Computed values

Crystal, Symmetry, Case, Theory, Remark, Result
Ni2AlO4, Fd-3m, (100) surface, RPBE, -, adsorption energy of H by RPBE -0.82 eV; adsorption energy of OOH by RPBE 4.124 eV; adsorption energy of H less that of OOH by RPBE -4.94 eV
triclinic AsTeSe2, P1, -, HSE06, -, calculated least direct gap 1.02 eV; calculated band gap with spin-orbit coupling 0.81 eV
monoclinic KPb4Se5, C2/m, (101) slab, r²SCAN+rVV10, -, work function 4.8 eV
cubic PbPtTe, P213, -, HSE06 with spin-orbit coupling, -, calculated band gap 0.0 eV
Ga4GeSb2Se, I-4, -, "the study of doping limits (r²SCAN, against HSE06's band edges)", -, p-type doping limit above the valence-band top 0.05 eV; n-type doping limit below the conduction-band bottom 0.38 eV
orthorhombic Nb2Pd3Se8, Pbam, "neutral vacant palladium site, Pd-rich limit", r²SCAN+rVV10, -, defect formation energy 2.3 eV
In10Si2O19, Pm, -, r2SCAN, -, shear modulus 31 GPa; Young's modulus 84 GPa
triclinic Cu2HgSiTe2Se2, P1, -, r2SCAN, -, electronic permittivity by r2SCAN 11.85
Sc4SbS3, R-3m, (01-18) surface, r2SCAN, -, adsorption energy of whole NH3 in r2SCAN -0.99 eV
ScInTe3, Fddd, -, r2SCAN, -, net moment 0.0 μB/atom
luzonite Ga3AlAs4, P-43m, -, a search for surface states (r²SCAN+rVV10), -, calculated reach of empty surface states into the gap 0.17 eV; calculated reach of filled surface states into the gap 0.00 eV; calculated part of the gap that surface states fill 0.17 eV
Li4Mn3OF11, P1, (10-1) surface, r²SCAN+U, may be polar, surface energy 0.5 J/m2